the aqueous cleavage of the Si-Sn bond of SiH3-SnH3 (a cluster model of SiGeSn) by OH⁻, 3 further explicit waters, etchant at 1 mol/L, associative path by LC-ωPBE-D3(BJ)/SMD//B3LYP-D4 (remark: this method missed its lab check) => Gibbs energy of the reactant complex relative to the separated reactants (25 °C) 33.3 kJ/mol, Gibbs energy of the first transition state relative to the separated reactants (Si-O forms, 25 °C) 58.7 kJ/mol, Gibbs energy of the first intermediate relative to the separated reactants (adduct, 25 °C) 48.2 kJ/mol, Gibbs energy of the second transition state relative to the separated reactants (Si-Sn breaks, 25 °C) 56.6 kJ/mol, Gibbs energy of the second intermediate relative to the separated reactants (with the bond broken and a new group on the center, 25 °C) 3.9 kJ/mol, Gibbs energy of the third transition state relative to the separated reactants (H transfer, 25 °C) 23.2 kJ/mol
the aqueous oxidation of the Ge-Si bond of Ge(SiH3)(OH)2-SiH3 (a cluster model of SiGe) by H2O2, 6 further explicit waters, etchant at 1 mol/L, multistep oxidation by ωB97M-V/C-PCM//B3LYP-D4 (remark: this method missed its lab check) => Gibbs energy of the reactant complex relative to the separated reactants (25 °C) 13.1 kJ/mol, Gibbs energy of the first transition state relative to the separated reactants (Si-O forms and 3 H transfers, 25 °C) 88.0 kJ/mol, Gibbs energy of the first intermediate relative to the separated reactants (with the bond whole, 25 °C) 35.3 kJ/mol, Gibbs energy of the second intermediate relative to the separated reactants (with the bond broken and nothing in its place, 25 °C) 22.3 kJ/mol, Gibbs energy of the third transition state relative to the separated reactants (Ge-O forms, O-O breaks and 2 H transfers, 25 °C) 76.3 kJ/mol, Gibbs energy of the product complex relative to the separated reactants (25 °C) -444.1 kJ/mol
the aqueous cleavage of the Si-Si bond of SiH3-SiH3 (a cluster model of silicon) by water (helped by F⁻), 3 further explicit waters, etchant at 1 mol/L, direct path with no adduct by ωB97M-V/C-PCM//B3LYP-D4 (remark: this method missed its lab check) => Gibbs energy of the reactant complex relative to the separated reactants (25 °C) 33.2 kJ/mol, Gibbs energy of the intermediate relative to the separated reactants (with the bond broken and a new group on the center, 25 °C) 78.8 kJ/mol, Gibbs energy of the second transition state relative to the separated reactants (3 H transfers, 25 °C) 85.3 kJ/mol, Gibbs energy of the product complex relative to the separated reactants (25 °C) -54.7 kJ/mol
aqueous oxidation of the Si-Si bond of Si(SiH3)F2-SiH3 (a cluster model of silicon) by peracetic acid with HF, 3 further explicit waters, etchant at 1 mol/L, its parts already together, multistep oxidation by PBE0-D3(BJ)/SMD//B3LYP-D4 (remark: this method missed its lab check) => Gibbs energy of the reactant complex relative to the separated reactants (25 °C) 21.2 kJ/mol, Gibbs energy of the first transition state relative to the separated reactants (Si-O forms and H transfer, 25 °C) 35.5 kJ/mol, Gibbs energy of the intermediate relative to the separated reactants (adduct, 25 °C) 34.1 kJ/mol, Gibbs energy of the second transition state relative to the separated reactants (Si-O forms, Si-Si breaks, O-O breaks and H transfer, 25 °C) 49.6 kJ/mol, Gibbs energy of the product complex relative to the separated reactants (25 °C) -513.7 kJ/mol
aqueous-phase oxidation of SiH(GeH<sub>3</sub>)(SiH<sub>3</sub>)-GeH<sub>3</sub> (a model cluster for SiGe) with H<sub>2</sub>O<sub>2</sub> at the Si-Ge bond, 3 further explicit waters, etchant at 1 mol/L, multistep oxidation by ωB97M-V/SMD//B3LYP-D4 (remark: this method missed its lab check) => Gibbs energy of the reactant complex relative to the separated reactants (25 °C) 28.9 kJ/mol, Gibbs energy of the intermediate relative to the separated reactants (adduct, 25 °C) 106.7 kJ/mol, Gibbs energy of the second transition state relative to the separated reactants (Ge-O forms, Si-Ge breaks, O-O breaks and 2 H transfers, 25 °C) 139.8 kJ/mol, Gibbs energy of the product complex relative to the separated reactants (25 °C) -382.9 kJ/mol
the aqueous cleavage of the Si-Si bond of SiH2(OH)-Si(OH)3 (a cluster model of silicon) by HF2⁻, 3 further explicit waters, etchant at 1 mol/L, associative path by DLPNO-CCSD(T)/CBS//B3LYP-D4 plus ωB97M-V/SMD solvation (remark: this method missed its lab check) => Gibbs energy of the reactant complex relative to the separated reactants (25 °C) 5.0 kJ/mol, Gibbs energy of the first transition state relative to the separated reactants (Si-F forms and H transfer, 25 °C) 62.0 kJ/mol, Gibbs energy of the first intermediate relative to the separated reactants (adduct, 25 °C) 5.4 kJ/mol, Gibbs energy of the second transition state relative to the separated reactants (Si-F forms, 25 °C) 84.3 kJ/mol, Gibbs energy of the second intermediate relative to the separated reactants (adduct, 25 °C) 51.2 kJ/mol, Gibbs energy of the third transition state relative to the separated reactants (Si-Si breaks, 25 °C) 89.7 kJ/mol
reaction in water in which HF and H<sub>3</sub>O⁺ jointly split the Sn–N bond of a Sn(OH)<sub>3</sub>-NHSn(OH)<sub>3</sub> cluster mimicking an oxidized tin nitride surface, 3 further explicit waters, etchant at 1 mol/L, its parts already together, a path on which the metal first binds the new group by r²SCAN-D4/SMD//B3LYP-D4 (remark: this method missed its lab check; includes the metal's uptake of water; the metal may hold too few waters; forms with a further bridge, which can be much lower, were left out) => Gibbs energy of the reactant complex relative to the separated reactants (25 °C) -121.5 kJ/mol, Gibbs energy of the first transition state relative to the separated reactants (Sn-F forms, 25 °C) -106.9 kJ/mol, Gibbs energy of the intermediate relative to the separated reactants (with the bond whole and a new group other than water on the metal, 25 °C) -177.1 kJ/mol, Gibbs energy of the second transition state relative to the separated reactants (Sn-N breaks, 25 °C) -94.5 kJ/mol, Gibbs energy of the product complex relative to the separated reactants (25 °C) -177.8 kJ/mol
the aqueous oxidation of the Ge-Sn bond of GeF3-SnH3 (a cluster model of GeSn) by HO2⁻, 3 further explicit waters, etchant at 1 mol/L by LC-ωPBE-D3(BJ)/SMD//B3LYP-D4 (remark: this method missed its lab check) => Gibbs energy of the reactant complex relative to the separated reactants (25 °C) 61.8 kJ/mol, Gibbs energy of the product complex relative to the separated reactants (25 °C) -417.8 kJ/mol